DFT results

1. HfLi₂MoO₆ in R3, W_Mo center, substituted fraction x = 1/4: GGA-PBE lattice constant a 5.205 Å, lattice constant c 13.93 Å, mean distance from the doped site to its 6 nearest neighbours 1.942 Å, change in volume per atom 0.045 %
2. zinc-blende AlP in F4̄3m: GGA-PBEsol lattice constant a 5.471 Å, density 2.351 g/cm³, mean distance to the nearest neighbour 2.369 Å, shortest distance between two atoms 2.369 Å [observed: a = 5.45 Å (zincblende, 298 K), density = 2.4 g/cm³ (cubic, 300 K)]
3. MnRhS₄ in P2₁/c: GGA-PBEsol lattice constant a 5.498 Å, lattice constant b 5.493 Å, lattice constant c 5.498 Å, density 5.722 g/cm³, mean distance to the nearest neighbour 2.237 Å, β of the conventional cell 90.44 °
4. Au₃CuSn₄ in P3̄m1, As_Sn center (next to 3 Au and 3 Cu), substituted fraction x = 1/16: GGA-PBE lattice constant a 4.352 Å, lattice constant c 10.99 Å, mean distance from the doped site to its 6 nearest neighbours 2.761 Å, change in volume per atom -0.645 %
5. As₆BGa₅ in P3m1, Ge_B center, substituted fraction x = 1/4: GGA-PBEsol lattice constant a 3.966 Å, lattice constant c 19.27 Å, mean distance from the doped site to its nearest neighbour 2.441 Å, change in volume per atom 1.858 %
6. Cd₂Hg₂SeTe₃ in R3m: r2SCAN meta-GGA lattice constant a 4.581 Å, lattice constant c 44.70 Å
7. Al₂Ga₃InP₆ in P3m1, Si_Ga center (site 2 of 3), Si doping level: 11.1%: GGA-PBE lattice constant a 3.935 Å, lattice constant c 19.40 Å, mean distance from the doped site to its 4 nearest neighbours 2.308 Å, change in volume per atom -0.238 %
8. GaInO₃ in R3̄, Pb_Ga center, Pb doping level: 25%: GGA-PBEsol lattice constant a 5.378 Å, lattice constant c 14.25 Å, mean distance from the doped site to its 6 nearest neighbours 2.288 Å, change in volume per atom 6.239 %
9. Ca₃GeS in Pnma, N_S center, N doping level: 25%: r2SCAN meta-GGA lattice constant a 7.476 Å, lattice constant b 10.12 Å, lattice constant c 6.977 Å, mean distance from the doped site to its 6 nearest neighbours 2.465 Å, change in volume per atom -4.835 %
10. CsCl-type RuSi in Pm3̄m: GGA-PBEsol lattice constant a 2.915 Å [observed: a = 2.909 Å (CsCl type)]
11. FeCo2Ni in P4/mmm, Au substituting for Ni, 12.5% Au: GGA-PBEsol lattice constant a 3.503 Å, lattice constant c 3.515 Å, mean distance from the doped site to its 12 nearest neighbours 2.551 Å, change in volume per atom 2.094 %
12. C15 Al₂Ca in Fd3̄m: GGA-PBEsol lattice constant a 7.937 Å [observed: a = 8.04 Å (C15 (Cu2Mg type), diffraction)]
13. Co₃Fe₂Ni₃ in P4mm: GGA-PBEsol lattice constant a 3.487 Å, lattice constant c 6.959 Å
14. famatinite-type AsCu₃Se₄, Mg_Cu center (site 1 of 2), substituted fraction x = 1/12: GGA-PBEsol lattice constant a 5.576 Å, lattice constant c 11.07 Å, mean distance from the doped site to its 4 nearest neighbours 2.551 Å, change in volume per atom 2.159 %
15. GeSi₃Ti₂ in C2, Cu_Ge center, substituted fraction x = 1/6: GGA-PBEsol lattice constant a 4.809 Å, lattice constant b 8.248 Å, lattice constant c 4.919 Å, mean distance from the doped site to its 10 nearest neighbours 2.630 Å, change in volume per atom -0.163 %
16. IrRu₅ in R32, Cu_Ir center, substituted fraction x = 1/4: r2SCAN meta-GGA lattice constant a 4.690 Å, lattice constant c 12.84 Å, mean distance from the doped site to its 12 nearest neighbours 2.675 Å, change in volume per atom -0.580 %
17. GeSeTh in I4/mmm, Cl_Se center, Cl doping level: 25%: r2SCAN meta-GGA lattice constant a 4.082 Å, lattice constant c 17.38 Å, mean distance from the doped site to its 5 nearest neighbours 3.097 Å, change in volume per atom -0.480 %
18. Ge3Sb2Se6 in Cm, Sn substituting for Sb (site 1 of 2), 1 in 6: r2SCAN+rVV10 lattice constant a 6.798 Å, lattice constant b 3.926 Å, lattice constant c 20.62 Å, mean distance from the doped site to its 6 nearest neighbours 2.925 Å, change in volume per atom -0.203 %
19. InN₃ScY in Imm2, Zn_In center, substituted fraction x = 1/5: GGA-PBE lattice constant a 3.347 Å, lattice constant b 4.711 Å, lattice constant c 9.929 Å, mean distance from the doped site to its 6 nearest neighbours 2.412 Å, change in volume per atom -0.735 %
20. GeSiTi₂ in Pmmm, Ga_Ge center, at a (100) biaxial strain of -1.2% (ordered structure's axes), site fraction 1/8: GGA-PBE lattice constant a 3.717 Å, lattice constant b 3.745 Å, lattice constant c 4.393 Å, mean distance from the doped site to its 12 nearest neighbours 2.781 Å, change in volume per atom 0.227 %
21. CHfW in P3m1: r2SCAN meta-GGA lattice constant a 3.111 Å, lattice constant c 5.005 Å, density 14.82 g/cm³, mean distance to the nearest neighbour 2.185 Å, shortest distance between two atoms 2.155 Å
22. CrIn₂O₆ in P3̄1m: GGA-PBEsol lattice constant a 5.208 Å, lattice constant c 4.278 Å, density 6.241 g/cm³, mean distance to the nearest neighbour 1.910 Å, mean distance from In to its 6 nearest neighbours 2.162 Å
23. Hg₂STe in P4̄m2, As_S center, biaxial ε∥ = -0.5% on (001), doping level 1/8: GGA-PBE lattice constant a 4.461 Å, lattice constant c 6.370 Å, mean distance from the doped site to its 4 nearest neighbours 2.611 Å, change in volume per atom 0.327 %
24. spinel Mg₂O₄Si: GGA-PBE lattice constant a 8.142 Å [observed: a = 8.076 Å (γ (spinel), 300 K, X-ray diffraction)]
25. rhombohedral B₄C, Ga_C center (2-fold site), substituted fraction x = 1/12: r2SCAN meta-GGA lattice constant a 5.631 Å, lattice constant c 12.25 Å, mean distance from the doped site to its 2 nearest neighbours 1.822 Å, change in volume per atom 1.369 %
26. N₃TaTi₂ in P3̄m1: GGA-PBEsol lattice constant a 3.016 Å, lattice constant c 14.82 Å
27. GaIn₂ in I4/mmm: GGA-PBEsol lattice constant a 3.242 Å, lattice constant c 12.99 Å, density 7.284 g/cm³, mean distance to the nearest neighbour 3.075 Å, shortest distance between two atoms 3.075 Å
28. AlB₆N₇ in P1: rVV10 lattice constant a 8.527 Å, lattice constant b 8.526 Å, lattice constant c 8.527 Å
29. MoO₁₂W₃ in P4mm, Nb_W center (site 3 of 3), substituted fraction x = 1/6: GGA-PBEsol lattice constant a 5.343 Å, lattice constant c 7.884 Å, mean distance from the doped site to its 5 nearest neighbours 1.920 Å, change in volume per atom 0.931 %
30. monoclinic BaBiO₃ in C2/m, N_O center (3-fold site), N doping level: 4.17%: r2SCAN meta-GGA lattice constant a 10.62 Å, lattice constant b 6.149 Å, lattice constant c 6.197 Å, mean distance from the doped site to its 2 nearest neighbours 2.145 Å, change in volume per atom -0.616 %
31. ClCrO₄Sr₂ in Pbcm, Br_Cl center, substituted fraction x = 1/4: GGA-PBEsol lattice constant a 6.459 Å, lattice constant b 7.440 Å, lattice constant c 11.35 Å, mean distance from the doped site to its 18 nearest neighbours 3.471 Å, change in volume per atom 0.048 %
32. HfZrC2 in R-3m, P substituting for C, 1 in 14: GGA-PBEsol lattice constant a 3.313 Å, lattice constant c 16.20 Å, mean distance from the doped site to its 6 nearest neighbours 2.463 Å, change in volume per atom 2.940 %